Simulation summary

1. MnP-type nickel germanide, biaxial ε∥ = +2%, (001) plane: RPBE+SOC density of electronic states g(E) within roughly 0.2 eV on either side of the Fermi level 0.278 states/eV per atom
2. B4Hf5N in No. 166: revTPSS density of electronic states g(E) within roughly 0.2 eV on either side of the Fermi level 0.381 states/eV per atom
3. PdHf2 in Fm-3m: GGA-PBE density of electronic states g(E) within roughly 0.2 eV on either side of the Fermi level 1.529 states/eV per atom, ⟨vF⟩ 2.929 10⁵ m/s
4. AgAu2In in No. 216: RPBE density of electronic states g(E) within roughly 0.2 eV on either side of the Fermi level 0.291 states/eV per atom, ⟨vF⟩ 12.52 10⁵ m/s